{"compound": "orthorhombic Ti4Ag3Au5", "space_group": "Imm2", "method": "DFT-PBEsol", "density of electronic states g(E) within roughly 0.4 eV on either side of the Fermi level [states/eV per atom]": 0.434}
{"compound": "tetragonal Co5Se8", "space_group": "I-4m2", "system": "neutral H in an interstitial position (H_i), 26-atom cell", "method": "DFT (LDA)", "density of electronic states g(E) within roughly 0.4 eV on either side of the Fermi level [states/eV per atom]": 0.628}
{"compound": "trigonal Nb2WSi3C6", "space_group": "P3m1", "system": "As replacing C (As_C) (site 1 of 6), 1 in 24", "method": "DFT-HSE06", "density of electronic states g(E) within roughly 0.4 eV on either side of the Fermi level [states/eV per atom]": 0.210}
{"compound": "tetragonal Sr10Bi4O3", "space_group": "I4/mmm", "system": "neutral Sr vacancy (V_Sr) (site 2 of 4), 34-atom cell", "method": "optB88-vdW", "remark": "doubtful", "density of electronic states g(E) within roughly 0.4 eV on either side of the Fermi level [states/eV per atom]": 0.312}